First-principles data

r2SCAN+rVV10 + SOC run on Mo-site Bi in free-standing 2H-MoSe2 single layer (remark: such values missed their lab check) finished: charge-state transition level (2-/-) referenced to the VBM = 1.84 eV, charge-state transition level (2-/-) under the CBM = -0.38 eV, Fermi-level position of the -1/-2 charge-state transition, with the vacuum level as zero = -3.64 eV
ωB97M-V//r2SCAN+rVV10 run on YF3(010), reaction Y(Me2amd)3* → Y vacancy + Y(Me2amd)3(g) (Me2amd = N,N'-dimethylacetamidinate) at a top Y atom (originally bonded to 8 F), 1.66 nm² cell (remark: not checked against measurements; a state may be metastable) finished: desorption energy of the etching product = 3.74 eV
r²SCAN run on HfSiO4 (space group I41/amd), interstitial Mn, in the lowest form on its migration path (remark: not checked against measurements) finished: relaxation volume of the defect with charge +3, electron chemical potential at the VBM = 11.3 Å3, ΔV_rel (q = +3, EF = EC) = 23.3 Å3
RPBE//rev-vdW-DF2 run on reaction Ir(CH2CHCHCH2)(Cp)* → Ir(CH2CHCHCH2)* + (Cp)* on Ir(111) precovered with 7.4 O per nm², 1.61 nm² of surface per periodic cell (remark: DFT didn't follow the whole path; the clean surface's value is doubtful; it binds differently on the clean surface) finished: TS energy shift, covered minus clean surface, gas-referenced = 0.40 eV
GGA-PBEsol run on α-cristobalite SiO2(101) with a single-silanol density of 4.9 nm⁻², band of the symmetric C-H stretch of CH3 bonded to C (6 modes per cell) at the reacting site after the step O-H* + Hf(OiPr)4 → O-Hf(OiPr)3* + iPrOH, cell covering 1.6 square nanometres (remark: not checked against measurements; another conformer than in r2SCAN+rVV10; the product may have lower forms) finished: IR intensity per cell from the dynamic dipole normal to the surface = 17 km/mol
r2SCAN on HSE06 geometries run on GaInO4Zn (space group P2/m, no. 10), complex of gallium on the zinc site and a lithium-for-zinc substitution, Ga and Zn ordered in rows, charge +1, spin 1/2, about C1 symmetry, nucleus: In with 6 O at 2.15 to 2.26 Å, 3.11 Å from the atom with the most spin finished: CQ(¹¹⁵In) = 197 MHz, atomic spin population (Voronoi partitioning) = -0.003 electrons
CCSD(T)//ωB97X-D3(BJ) run on gaseous BMe2(SiMe3), name: dimethyl(trimethylsilyl)borane (remark: not checked against measurements; more diffuse functions might bind the anion more; the ion is at best metastable) finished: electron affinity E(optimized neutral) − E(optimized anion) = -0.02 eV, anion vertical electron detachment energy (VEDE) = 0.27 eV
GGA-PBEsol run on TiSi2 (space group Fddd), randomly placed Cl atoms on Si sites, 2.9 per 100 lattice sites, or 4% of the Si sites finished: atomic RMSD from ideal lattice sites = 0.07 Å, largest principal strain against the perfect crystal at equal volume, in any cell, uncertain by up to 2 points = 0.2 %
r2SCAN ΔSCF on r2SCAN+rVV10 geometries run on bare monoclinic ZrO2(-111), Br atom (bonded to O and Zr of the surface) of reacted Br2 (split into Br (on Zr) and Br (on O and Zr)), coverage 0.75 per nm² (remark: not checked against measurements; other products may be lower; less sure, as electrons probably drifted into a level that the hole pulls down) finished: chemical shift ΔEb of the bromine 3d5/2 binding energy relative to bromine bonded to bromine in Br2 vapour = -1.74 eV, ΔBE_final-state(Br 3d5/2) relative to Br bonded to Br in Br2(g) = -2.07 eV
HISS run on wurtzite AlN (space group P63mc, no. 186), tantalum-for-aluminum substitution, total magnetic moment 0 μB for q = +2 and 1 μB for q = +1 finished: mass-weighted structural difference ΔQ = (Σ mi ΔR_i²)^½ between charge states +2 and +1 = 1.98 amu^½ Å, peak atomic displacement for the +2/+1 charge-state pair = 0.12 Å
GGA-PBEsol run on SiC (space group F-43m), in biaxial tension in (110), equal strains in the plane, free along its normal finished: mean in-plane Cauchy stress at a biaxial strain of 12% = 41.8 GPa, mean in-plane Cauchy stress at a biaxial strain of 14% = 44.0 GPa, mean in-plane Cauchy stress at a biaxial strain of 16% = 45.2 GPa, mean in-plane Cauchy stress at a biaxial strain of 18% = 45.4 GPa, mean in-plane Cauchy stress at a biaxial strain of 20% = 44.7 GPa, mean in-plane Cauchy stress at a biaxial strain of 22% = 43.2 GPa
HSE06 on r2SCAN geometries run on Be-doped SiGe (F-43m, 7.3×10²⁰ cm⁻³, 3.12% of Ge sites substituted), long-range-ordered alloy, regularly spaced neutral dopants, constrained to the pristine r2SCAN cell, no SO coupling (remark: not checked against measurements) finished: energy of the VBM above the Fermi level for the undoped host at the same hole concentration, assuming rigid bands = 0.446 eV, rigid-band density of states at the Fermi level of the undoped host at the same hole concentration = 5.4e+21 per eV per cm³
HSE06 on r2SCAN geometries run on amorphous phase of In-Ga-Zn-O with 2:1:3 cation stoichiometry, O atom (bonded to 2 In and 2 Zn; 2.95 Å from the defect) at an O vacancy with two H 3.6 and 3.9 Å away (charge +2; as one H on metal and a hydroxyl; the missing O was bonded to 1 In and 3 Zn; the metals nearest to the vacant site are Zn at 1.7 Å, Zn at 2.2 Å, Zn at 2.2 Å, In at 2.5 Å and Zn at 3.0 Å) (remark: such values missed their lab check; a learned potential made the glass) finished: ¹⁷O quadrupole coupling constant (C_Q) = 5.48 MHz
ωB97M-V/SMD//B3LYP-D4 run on reaction of GeF3-NH2 (a model cluster for the oxidized germanium nitride surface) with H2O2 in water that breaks the Ge–N bond without O–O cleavage, plus 3 explicit H2O, etchant conc. 1 M, proceeding associatively on a path other than the lowest found (remark: this method missed its lab check; rough, as a constrained structure stands in for a saddle; a structure keeps a stray imaginary mode) finished: effective activation Gibbs energy at 25 °C (maximum rise above the lowest preceding minimum, reactants included) = 85.3 kJ/mol
LAK on r2SCAN geometries run on InAlP2 (space group P-4m2) in which Cd replaces 3.12% of the Al atoms (3.4×10²⁰ cm⁻³), long-range-ordered alloy, regularly spaced neutral dopants, constrained to the pristine r2SCAN cell, no SO coupling (remark: not checked against measurements) finished: EV − EF (undoped host with the same number of holes in jellium) = 0.141 eV
r2SCAN+rVV10 run on isolated Ni adatom on F-passivated Si(111) with one F per top-layer Si atom (remark: this method missed its lab check on barriers; it lies within the top layers, so is no ordinary adatom; the saddle lies beneath the surface; an idealized termination) finished: hopping diffusion barrier E_hop along the lowest-barrier direction = 0.240 eV
TASK on r2SCAN geometries run on crystalline InGaZnO4 (R3m) at a substitutional Ge doping level of 3.1×10²¹/cm³ (Zn-site fraction 25%), crystal with separate Ga and Zn layers, neutral dopants in a periodic supercell, undoped r2SCAN lattice parameters, Cs site symmetry, without SOC (remark: not checked against measurements; the host is distorted throughout the cell; the valence band edge is ill-defined) finished: calculated ⟨E⟩ − Ev of the impurity band in the bandgap = 1.62 eV, calculated lowest energy of the dopant-induced band in the gap, referenced to the top of the valence band = 1.07 eV, calculated in-gap impurity band top (VBM = 0) = 1.80 eV, fractional occupation of the impurity band in the band gap = 100 %, projection of the in-gap impurity band onto the Ge atom = 32 %, contribution from the neighbours of Ge to the impurity band in the band gap = 51 %
HISS run on hydrogen interstitial near the heterointerface of an amorphous Al2O3 film on amorphous SiO2, 0.7 Å deep in the amorphous SiO2 measured from interface #1, number of bonds: 1 to O for charge +1 e, 2 to Al for charge -1 e (remark: one site in one model; a metastable level in HSE06; the same calculation in HSE06 missed its lab check) finished: (+1/0) charge transition level above the VBM of amorphous Al2O3 = 6.00 eV
r2SCAN+rVV10 run on amorphous SiO2 with one OH group to six Si (modelled as Si36O75H6), reaction Si-OH + H2S → Si-SH + H2O of one molecule with one Si-OH bond, at one 1.62 Å bond picked as typical, with the attacked Si bonded to 4 O, and the leaving O to 1 H and 1 Si at an angle of 114° to the bond, at the transition state (remark: the glass is a bond-switching model; the highest of 2 saddles) finished: Bader atomic charge Q of the attacked silicon centre = 3.09 e, partial charge (Bader) on the leaving O = -1.29 e, QTAIM charge of the molecule's S atom = -0.58 e, net Bader charge on the transferring H = 0.62 e
r2SCAN on HSE06 geometries run on zinc-blende AsGa, complex of a tin-for-gallium substitution and the hydrogen interstitial, charge +1, spin 1/2, about C3v symmetry, nucleus: Ga with 4 As at 2.44 to 2.48 Å and 1 H at 2.74 Å, 4.1 Å from the atom with the most spin, mean of 3 alike (remark: this charge is never the stable one) finished: atomic spin population (Voronoi partitioning) = 0.013 electrons
RPBE//rev-vdW-DF2 run on ScCp3 adsorbed on Al/Sc-terminated Al3Sc(111) precovered with 15.3 Al per nm², 2.03 nm² of surface per periodic cell (remark: the same calculation in rev-vdW-DF2 missed its lab check on clean surfaces; the surface itself rearranges) finished: ΔE_ads (negative for stable adsorption) = 0.09 eV, adsorption energy difference from the bare surface (positive if weaker) = 0.31 eV
LAK on r2SCAN geometries run on gallium zinc oxide (amorphous, 2 Ga per 1 Zn), O atom (bonded to 3 Ga; 2.97 Å from the defect) at an O vacancy holding two H (charge 0; as two H on metals; the missing O was bonded to 2 Ga and 2 Zn; nearest metals Ga at 2.2 Å, Ga at 2.4 Å, Zn at 2.5 Å, Zn at 2.6 Å and Ga at 3.6 Å) (remark: such values missed their lab check; a learned potential made the glass; the sign means little, as η is near 1) finished: ¹⁷O quadrupole coupling constant (C_Q) = 4.42 MHz
r2SCAN + T-matrix run on α-Al2O3 (space group R-3c), Br on O's site, charge +1 (remark: not checked against measurements; the defect's scattering is probably a little low; a charged defect's resonance can depend on the cell's size) finished: lowest phonon resonance frequency (sharp or broad resonance) in the scattering phase shifts = 4.1 THz
DD-r2SCAN run on bixbyite In2O3, indium–oxygen divacancy, In sublattice position coordinated by 6 O atoms, mean separation 2.19 Å, total spin magnetization 2 μB (charge state +3), 1 μB (charge state +2) (remark: the same atoms are lower as another defect; the host itself traps this carrier about as well) finished: charge-state transition level (2+/3+) referenced to the VBM = 0.90 eV, charge-state transition level (2+/3+) under the CBM = 2.62 eV